Computed values

[PBE0-D3(BJ)//ωB97X-D3(BJ)] gas-phase dissociative ionization e⁻ + InH2(OMe) → InH2⁺ + OCH3 + 2 e⁻ (remark: not checked against measurements): thermochemical threshold at 0 K = 9.83 eV
[LAK ΔSCF on r2SCAN geometries] a-InGaZnO (In:Ga:Zn = 3:1:2), O atom (neighbours Zn at 1.91 Å (which has 4 O), In at 2.03 Å (4 O), In at 2.12 Å (5 O)), pristine, quenched model 3 (remark: not checked against measurements; a learned potential made the glass): core-electron binding energy shift ΔCEBE of O 1s from the O mean in the defect-free film = -0.05 eV
[TASK on r2SCAN+rVV10 geometries] 2H-WSe2 (P63/mmc) with Ta on 12.5% of the W sites (2.0×10²¹ cm⁻³), bulk layered crystal, periodic array of neutral dopants, at the undoped r2SCAN+rVV10 lattice, no spin-orbit coupling (remark: the same calculation in HSE06 missed its lab check): optical effective mass of the undoped host at the same hole concentration in the rigid-band approximation = 0.867 m_0, unscreened plasma energy of the undoped host in the rigid-band approximation at the same hole concentration = 1.79 eV
[harmonic transition-state theory on RPBE//rev-vdW-DF2] dissociation of adsorbed SiH2I2 into SiH2I* and I* on Si-terminated NbSi2(10-12) (remark: a bond is so stretched that an adsorbate may be little more than its pieces; it probably has a faster way to split): 300 °C reverse rate constant per site at unit coverages, log10(k/s⁻¹) = 5.1
[hybrid DFT (HSE06)] Te adsorbed on free-standing single-layer 2H-WTe2 (remark: the defect holds the carrier little better than the perfect sheet does; such values missed their lab check): acceptor ionization energy (0/-1) = 1.62 eV, transition level ε(0/-1) measured down from the CBM = -0.10 eV, Fermi-level position of the 0/-1 charge-state transition, with the vacuum level as zero = -3.37 eV
[HISS + one-dimensional multiphonon theory with HSE06 coupling] InGaZnO4 (indium gallium zinc oxide) (#10), Os_Ga, ordered cation arrangement, net magnetization 1 μB (q = +2), 0 μB (q = +1) (remark: the spin is unsure; other routes probably dominate; such values missed their lab check badly, and real capture can be far faster): electron capture cross section by direct multiphonon emission at 300 K for the defect in charge state +2 = 7.6e-18 cm²
[transition-state theory on ωB97M-V//r2SCAN+rVV10 with a CCSD(T) cluster correction] β-Si3N4(0001) terminated with 6.0 NH2 and 6.0 NH groups per nm², reaction N-H* + AlMe3 → N-AlMe2* + CH4 (first ligand exchange), cell cross-section 1.50 nm² parallel to the surface (remark: r2SCAN+rVV10 missed its lab check on barriers): log10(rate/s⁻¹) per free site from the gas at 1 Torr, 300 °C = 0.3, log10(rate/s⁻¹) per free site from the gas at 1 Torr, 400 °C = 0.1, lg(k/s⁻¹), adsorbed state → TS, at 100 °C = -4.6, lg(k/s⁻¹), adsorbed state → TS, at 200 °C = -0.9, lg(k/s⁻¹), adsorbed state → TS, at 300 °C = 1.5, lg(k/s⁻¹), adsorbed state → TS, at 400 °C = 3.1
[DFT (r2SCAN)] nitrogen at the Σ9 (114)[1-10] symmetric tilt grain boundary in bcc molybdenum, area per solute atom of 0.84 nm² (remark: not checked against measurements): ΔEFS, interstitial solute from bulk Mo to the cleaved surface, solute not relocated after cleavage (negative if bound) = -2.27 eV
[r2SCAN-D4/SMD//B3LYP-D4] H3PO4-induced splitting of the Si–N bond in a water-solvated silicon nitride cluster (Si(NH2)3-NH2), associative alternative to the lowest reaction path identified, at 1 M etchant with 3 more explicit waters (remark: this method missed its lab check; ωB97M-V's Si-N barriers are far below those from measured etch rates): maximum Gibbs energy rise from the reactants or any minimum to a later transition state at 25 °C = 45.7 kJ/mol
[transition-state theory on rev-vdW-DF2//r2SCAN+rVV10] bare TiN(100) surface, reaction [C5H4N]* + Mo(PhEt)2 → [C5H4N]Mo(PhEt)* + PhEt (Mo(PhEt)2 = bis(ethylbenzene)molybdenum) at a full inhibitor layer of pyridine (bound by pyridine → C5H4N* + ½ H2; 4.5 per nm²), less one molecule per cell,, 10 Pa gas pressure, 1.78 nm² cell (remark: not checked against measurements; from a constrained structure, not a true saddle; with estimated vibrations): log10 of the forward rate constant from the adsorbed state (s⁻¹) at 250 °C = -11.4
[rev-vdW-DF2] C5H5 adsorbate layer on the ruthenium (10-15) surface, 1.69 nm² of surface per periodic cell: Φ at 0.6 adsorbates per nm² = 4.48 eV, mean atoms-in-molecules (Bader) net charge per adsorbate at 0.6 per square nanometre = -0.35 e, Φ at 1.2 adsorbates per nm² = 4.20 eV, mean atoms-in-molecules (Bader) net charge per adsorbate at 1.2 per square nanometre = -0.33 e, Φ at 1.8 adsorbates per nm² = 3.99 eV, mean atoms-in-molecules (Bader) net charge per adsorbate at 1.8 per square nanometre = -0.37 e
[rev-vdW-DF2] dissociation of adsorbed CH3NH2 into CH3NH* and H* on Si-terminated CoSi2(111): r(N···H) of the scissile bond in the transition structure = 1.51 Å, magnitude of the TS imaginary frequency with the slab atoms held fixed = 1092 cm^-1, net adsorbate charge at the transition state from Bader analysis = -0.45 e, zero-point energy correction to the forward activation energy = -0.24 eV
[scalar-relativistic r2SCAN] B + Pd system (two neutral atoms in free space), lowest electronic state found, classical scattering, repulsive part of the potential, B projectile on a stationary Pd target, lab-frame energy (remark: not checked against measurements): nuclear stopping cross-section εn at an incident energy of 110 eV = 41.9 eV Å², nuclear stopping cross-section εn at an incident energy of 330 eV = 75.5 eV Å², nuclear stopping cross-section εn at an incident energy of 1102 eV = 116 eV Å², nuclear stopping cross-section εn at an incident energy of 3305 eV = 151 eV Å²
[scalar-relativistic r2SCAN] Tc + Ba system (two neutral atoms in free space), spin-polarized (unrestricted), lowest state found: twice the total spin projection (2S_z) at 0.35 Å = 1, twice the total spin projection (2S_z) at 0.4 Å = 1, twice the total spin projection (2S_z) at 0.45 Å = 1, twice the total spin projection (2S_z) at 0.5 Å = 1, twice the total spin projection (2S_z) at 0.6 Å = 3, twice the total spin projection (2S_z) at 0.7 Å = 1
[PBEsol ΔSCF on r2SCAN+rVV10 geometries] bare RuAl(110) surface, surface Ru atom (bonded to 6 Al and 4 Ru, and to W and Cl of the adsorbate; 0.2 Å above the adsorbate-free surface's top heavy atom; one of 2 alike) beside reacted WCl6 (split into Cl4W (on Al and Ru) and 2 × Cl (on Al and Ru)), coverage 1.00 × 10¹⁴ cm⁻² (remark: its lab check passed, but had no case like this; other products may be lower): binding energy offset of the ruthenium 3d5/2 photoemission peak from the substrate's own peak = 0.77 eV
[PBEsol + a Boltzmann size-effect model] TiNi2Cu (Pmmn), averaged over orientations, single crystal with fully diffuse surfaces, with the a axis shorter than b (remark: not checked against measurements; its bulk resistivity comes from a calculation that missed its lab check): ρ_film (5 nm, 295 K) = 30.9 μΩ cm, ρ_film (10 nm, 295 K) = 23.9 μΩ cm, ρ_film (20 nm, 295 K) = 20.2 μΩ cm, ρ_film (50 nm, 295 K) = 18.0 μΩ cm
[optB88-vdW//rev-vdW-DF2] Mo(NH3)Cl2 adsorbed on Mo/N-terminated β-Mo2N(001) (remark: the same calculation in rev-vdW-DF2 missed its lab check): formation energy relative to Mo(s), HCl(g), NH3(g) and H2(g) = -4.13 eV
[rev-vdW-DF2//r2SCAN+rVV10] amorphous AlF3 (a-AlF3), reaction Al* + 3 F* + CH4(g) → Al vacancy + AlF2(CH3)(g) + HF(g) at a top Al atom (originally bonded to 5 F), simulation cell with a 1.39 nm² cross-section parallel to the surface (remark: r2SCAN+rVV10 missed its lab check on which materials etch; one site of one small amorphous model): overall reaction energy per removed atom = 5.36 eV
[HSE06 on r2SCAN geometries] monoclinic β-Ga2O3 (C2/m) with 4.17% of the Ga atoms replaced by W (1.6×10²¹ cm⁻³), ordered neutral dopants, site CN = 6 (O neighbors), undoped-host lattice (r2SCAN), site sym. m, w/o SOC (remark: not checked against measurements): ΔEV on doping (host-core aligned) = -0.030 eV, spectral weight retained by the valence band edge = 98 %, proportion of the VBM wavefunction residing on W = 0.1 %, energy of the minority-spin valence band edge relative to the majority-spin edge = 0.032 eV, CBM shift upon doping, with host-core alignment = 0.120 eV, remaining spectral weight at the bottom of the conduction band = 93 %
[HSE06 on r2SCAN geometries] ZnTe (zinc telluride) (#216), intrinsic stacking fault on (111), free-hole density of 10×10²⁰ /cm³ (remark: not checked against measurements; the cell has little or no gap): planar fault energy = 17.1 mJ/m²
[B3LYP-D4/C-PCM with no outer waters] Au(NH3)(H2O)⁺ (aq), linear complex, total spin 0: O–H bond length of the H with the most positive partial charge = 0.974 Å, E_ZPE = 168.4 kJ/mol, number of atoms directly bonded to the gold atom = 2
[optB88-vdW//rev-vdW-DF2] adlayer of Cp on N-terminated ε-TaN(10-11), 1.96 nm² of surface per periodic cell (remark: not checked against measurements): E_form per adsorbate (mean, 0.5 nm⁻², reference states CH4(g), H2(g)) = 3.69 eV, E_form per adsorbate (mean, 1.0 nm⁻², reference states CH4(g), H2(g)) = 3.69 eV, E_form per adsorbate (mean, 1.5 nm⁻², reference states CH4(g), H2(g)) = 3.73 eV, E_form per adsorbate (mean, 2.0 nm⁻², reference states CH4(g), H2(g)) = 3.77 eV, E_form per adsorbate (mean, 2.6 nm⁻², reference states CH4(g), H2(g)) = 3.88 eV, E_form per adsorbate (mean, 3.1 nm⁻², reference states CH4(g), H2(g)) = 3.93 eV
[HISS] Si4O5N2/Si(001) heterostructure, interface index 1 (remark: one small model of the interface; the same calculation in HSE06 missed its lab check): valence-band offset between Si and amorphous Si4O5N2, positive when the Si VBM is higher = 2.82 eV, conduction band minimum of amorphous Si4O5N2 relative to the Si conduction band minimum = 2.64 eV
[r2SCAN+rVV10] 4 In atoms clustered on an α-cristobalite SiO2(101) surface having 4.9 single surface hydroxyls (one OH per Si) per nm², lowest-energy isomer identified, without surface reaction (remark: this method missed its lab check; may include a change of the surface itself; a larger cell may hold a lower, longer shape; the flat form isn't level): E_detach (one atom to an isolated adatom) = 1.57 eV